First-principles data

DFT (LDA) run on WMg₆ in Fm3̄m finished: average DOS within approximately ±0.2 eV of the Fermi level = 1.015 states/eV per atom, shear modulus (VRH average) = 28.57 GPa, Young's modulus E in the Hill approximation = 74.11 GPa, elastic modulus C11 = 82.63 GPa, elastic modulus C12 = 50.00 GPa, elastic modulus C44 = 41.57 GPa
HSE03 run on Co₂Ag₃Ni₃ in Amm2 finished: calculated energy band gap = 0.0 eV
LAK run on VFeRhPt in Pmmm, at 6 gigapascals (remark: doubtful) finished: net magnetic moment μ = 0.4 μB/atom
vdW-DF run on Cd4MgSTe4 in Cm (remark: doubtful) finished: hole effective mass (harmonic mean over directions) = 0.208 m0
DFT-r2SCAN run on Zr3Ti2VNi2 in C2 finished: mean atomic volume = 17 Å^3/atom
vdW-DF3-opt2 run on Sc₃Au₂Al₂Zn₂ in Cm finished: mean atomic volume = 18 Å^3/atom
DFT (LDA) run on PbGe₃C₂ in P3m1, (112̄0) plane strained biaxially by -2.25% finished: average DOS within approximately ±0.2 eV of the Fermi level = 0.130 states/eV per atom
SevenNet-l3i5 (machine-learned potential) run on La2W2C3 in C2/m finished: mean atomic volume = 17 Å^3/atom
v2-sregTM run on Zr₂Ti₂CN₃ in R3m, under uniaxial strain of +1.2% in the [0001] direction finished: average DOS within approximately ±0.2 eV of the Fermi level = 0.352 states/eV per atom
r2SCAN+rVV10 run on MgCd3S3Se in Pmmm, +1.5% biaxial strain in the (100) plane finished: calculated minimum direct band gap = 0.507 eV
DFT-r2SCAN run on ordered Hf₀.₅Zr₀.₅TiFeRu in P4̄m2 finished: softest optical mode frequency at q = 0 (negative if unstable) = 108.2 cm-1
B3LYP run on V₂MoO₈ in Cmm2 finished: calculated energy band gap = 2.3 eV
DFT-PBEsol run on Ca₂Co₃Zn in R3̄m, fixed Ca₂Rh₃Zn cell finished: average DOS within approximately ±0.2 eV of the Fermi level = 0.934 states/eV per atom, spin polarization near the Fermi level = -62.75 %, maximum local spin moment = 1.295 μ_B
DFT-PBEsol run on Cs₂KVI₆ in Fm3̄m finished: net magnetic moment μ = 0.2 μB/atom
DFT-r2SCAN run on Ni₂AgCu₅ in C2/m, under uniaxial strain of +3% in the [001] direction finished: mean atomic volume = 12 Å^3/atom
PET-MAD-S 1.6 (machine-learned potential) run on IrHgS4 in P2/m finished: mean atomic volume = 20 Å^3/atom